Calculated properties

TASK on r2SCAN geometries run on ZnTe (F-43m) with Br replacing 1.56% of the Te atoms (2.8×10²⁰ cm⁻³), neutral dopant repeated periodically, cell clamped at the dopant-free r2SCAN+rVV10 lattice, SO coupling ignored (remark: not checked against measurements) finished: energy separation of the L valley from the lowest conduction band minimum in the undoped crystal = 0.262 eV, doping-induced shift of the L valley relative to the conduction band edge = 0.132 eV